DFT results

crystal & space group & system & method & remark & result & experiment \\
\hline
rhombohedral YTlSeTe & #160 & neutral Se interstitial, 28-atom supercell, referenced to the pure elements & r2SCAN+SOC & doubtful: it includes the strain energy of another functional's geometry & formation energy 0.68 eV & - \\
rhombohedral BaPd$_2$Au & #166 & - & DFT (PBEsol) & - & density of states within about 0.2 eV of the Fermi level 0.384 states/eV per atom; mean Fermi velocity 7.430 10⁵ m/s; shear modulus (Hill average) 24.27 GPa; Young's modulus (Hill average) 64.24 GPa; elastic constant C11 163.4 GPa; elastic constant C12 56.47 GPa & - \\
HfTiSnS6 & R3 & sheet, 2 layers & rVV10 & - & electron effective mass 0.58 m_e & - \\
rhombohedral Ru$_4$Ir & #166 & - & PET-MAD-S 1.6 (machine-learned potential) & - & volume 13.7 Å³/atom & - \\
BaCa3Co2Na2N2 & Fmmm & - & DFT (PBEsol) & - & longitudinal speed of sound in a polycrystal 5.063 km/s; transverse speed of sound in a polycrystal 2.843 km/s; elastic Debye temperature 346.1 K & - \\
(001)-oriented monoclinic Zr$_5$S$_2$ surface & #15 & film thickness 9.6 Å & HSE06 hybrid DFT & - & density of states within about 0.2 eV of the Fermi level 0.662 states/eV per atom & - \\
monoclinic wolframite-type CuWO$_4$ & - & Zn atom occupying a W lattice site, 1 out of 4 & r2SCAN meta-GGA & not the ground state; doubtful: two programs disagree under PBEsol & substitution energy 8.55 eV & - \\
(11$\bar{2}$0)-oriented trigonal MgCdSSe surface & #156 & film thickness 4.2 Å & HSE12 & - & computed smallest direct gap 4.045 eV & - \\
tetragonal V$_2$MnCo$_9$ & #123 & Fe atom occupying a Co lattice site (site 1 of 4), 11.1% Fe-doped & LDA (VWN) & - & density of states within about 0.4 eV of the Fermi level 1.262 states/eV per atom & - \\
hexagonal Hf$_2$N$_2$Se & #194 & - & HISS & - & computed band gap 1.88 eV & - \\
triclinic Cd$_6$TeSe$_5$ & #1 & - & HSE03 & doubtful & computed band gap 0.63 eV & - \\
tetragonal Nb$_2$VRh & #131 & Zr atom occupying a vanadium lattice site, 1 out of 8 & r2SCAN meta-GGA & - & lattice constant a 5.075 Å; lattice constant c 5.024 Å; mean distance from the doped site to its 14 nearest neighbours 3.000 Å; change in volume per atom 1.571 % & - \\
tetragonal Ta$_3$W & #123 & neutral N interstitial defect, simulation box of 32 atoms & DFT (PBEsol) & - & density of states within about 0.4 eV of the Fermi level 0.935 states/eV per atom & - \\
IrZn2Ge & P63/mmc & (0001) surface, 16.4 Å film & DFT (PBEsol) & - & density of states within about 0.2 eV of the Fermi level 0.208 states/eV per atom & - \\
cubic Mg$_3$CdSe$_4$ & #215 & Sb atom occupying a Se lattice site, 1 out of 16 & MACE-MPA-0 (machine-learned potential) & - & substitution energy 2.47 eV & - \\
hexagonal TaW$_3$S$_2$Se$_6$ & #187 & - & rVV10 & - & elastic constant C33 57.54 GPa; elastic constant C44 11.82 GPa; Poisson's ratio (Hill average) 0.254 & - \\
(101)-oriented tetragonal Ti$_4$CoSn surface & #124 & film thickness 8.0 Å & r2SCAN+rVV10 & - & computed band gap 0.00 eV & - \\
Pd5Cu4 & I4/mmm & (101) surface, 13.4 Å film & r2SCAN meta-GGA & - & surface energy 1.74 J/m2 & - \\
tetragonal V$_5$Si$_3$ & - & - & PET-OMAD-S (machine-learned potential) & - & formation energy -0.64 eV/atom & formation enthalpy = -395 kJ/mol, or -0.512 eV/atom \\
rhombohedral Rb$_4$KH$_5$ & #166 & - & OFR2 & doubtful: it includes the strain energy of another functional's geometry & formation energy -0.23 eV/atom & - \\
triclinic AuSbS$_2$ & #2 & - & DFT (PBEsol) & - & formation energy -0.12 eV/atom & - \\
BeAg2SiTe4 & I-4 & - & r2SCAN meta-GGA & - & computed widest gap near the Fermi level 1.271 eV; computed gap between filled and empty levels 1.271 eV & - \\
orthorhombic Fe$_5$As & #65 & - & HSE12s & - & magnetic moment 2.43 μB/atom & - \\
cubic MgHfPtZn & #216 & - & DFT-LDA & - & density of states within about 0.2 eV of the Fermi level 0.465 states/eV per atom; mean Fermi velocity 4.314 10⁵ m/s & - \\